Simulation summary

Formula & System & Theory & Remark & ¹⁷O QCC (C_Q) [MHz] & EFG asymmetry parameter η \\
\hline
InGaZnO₄ in the amorphous phase & O atom (bonded to 1 In, 2 Ga and 1 Zn; 3.24 Å from the defect) at interstitial H (charge -1; as a hydroxyl; nearest metals Ga at 2.3 Å, Ga at 2.4 Å, Ga at 2.7 Å, Zn at 2.7 Å and Zn at 2.7 Å) & DFT-r2SCAN & such values missed their lab check; a learned potential made the glass; the structure isn't a minimum in HSE06; it may ionize in a larger cell; metals trap two of the electrons, and in HSE06 such forms are almost never as stable as charge +1; includes a lasting rearrangement of the glass & 1.98 & 0.45 \\